Simulation summary

Calculations on UPb2SrSe6 (R3, no. 146) with r2SCAN+rVV10 yield an electrons per atom (filled shells, Se 4p) of 4.5 and a band centre from the valence band top (filled shells, Se 4p) of -1.72 eV. With DFT (r2SCAN), we obtain for Ac2AuP2O (C2/m) an electrons per atom (filled shells, Ac 6d) of 1.6, a band centre from the valence band top (filled shells, Ac 6d) of -3.80 eV, an electrons per atom (filled shells, Ac 5f) of 0.5, a band centre from the valence band top (filled shells, Ac 5f) of -3.56 eV, an electrons per atom (filled shells, Au 5d) of 9.5 and a band centre from the valence band top (filled shells, Au 5d) of -5.38 eV. Calculations on EuLaTe4 (P4mm, no. 99) with r2SCAN+rVV10 yield an electrons per atom (filled shells, Te 5s) of 1.7, a band centre from the Fermi level (filled shells, Te 5s) of -10.87 eV, an electrons per atom (filled shells, Te 5p) of 4.3 and a band centre from the Fermi level (filled shells, Te 5p) of -2.50 eV. Calculations on ZnZr3C (Cmcm, no. 63) with DFT (r2SCAN) yield an electrons per atom (filled shells, Zr 4d) of 3.1, a band centre from the Fermi level (filled shells, Zr 4d) of -1.83 eV, an electrons per atom (filled shells, Zn 3d) of 9.9, a band centre from the Fermi level (filled shells, Zn 3d) of -7.06 eV, an electrons per atom (filled shells, C 2p) of 3.3 and a band centre from the Fermi level (filled shells, C 2p) of -3.04 eV. Calculations on RbY2CuTe4 (Cmcm) with r2SCAN+rVV10 yield an electrons per atom (filled shells, Rb 4p) of 6.0, a band centre from the valence band top (filled shells, Rb 4p) of -11.28 eV, an electrons per atom (filled shells, Y 4d) of 1.9, an electrons per atom (filled shells, Cu 3d) of 9.8, a band centre from the valence band top (filled shells, Cu 3d) of -2.15 eV and an electrons per atom (filled shells, Te 5s) of 1.7. Calculations on ZnGa3Sb4 (I-42m) with r2SCAN+rVV10 yield an electrons per atom (filled shells, Zn 3d) of 10, a band centre from the Fermi level (filled shells, Zn 3d) of -6.87 eV, an electrons per atom (filled shells, Ga 4s) of 1.2, a band centre from the Fermi level (filled shells, Ga 4s) of -6.55 eV, an electrons per atom (filled shells, Ga 4p) of 2.0 and an electrons per atom (filled shells, Sb 5s) of 1.5. With DFT (r2SCAN), we obtain for Fe5V (P4/mmm, no. 123) an electrons per atom (filled shells, V 3d) of 3.9, a band centre from the Fermi level (filled shells, V 3d) of -2.33 eV, an electrons per atom (filled shells, Fe 3d) of 6.8 and a band centre from the Fermi level (filled shells, Fe 3d) of -2.46 eV. Calculations on Pd3NiGe2 (Ibam, no. 72) with DFT (r2SCAN) yield an electrons per atom (filled shells, Ni 3d) of 8.9, a band centre from the Fermi level (filled shells, Ni 3d) of -2.29 eV, an electrons per atom (filled shells, Pd 4d) of 9.3, a band centre from the Fermi level (filled shells, Pd 4d) of -3.71 eV, an electrons per atom (filled shells, Ge 4s) of 1.5 and a band centre from the Fermi level (filled shells, Ge 4s) of -9.71 eV.